Calculations on gaseous BaBr⁺ (singlet, cation of: barium monobromide) with ωB97X-D3(BJ) yield a Hirshfeld atomic charge of Ba of 1.31 e and a Hirshfeld atomic charge of Br of -0.31 e.